HSE06+D3(BJ) run on C14H30Cl2N4O8 [P1], at 4 GPa finished: calculated smallest direct gap = 6.351 eV
PBEsol run on Ir₄Mn [R-3m] (remark: not the ground state) finished: magnetic moment = 0.2 μB per atom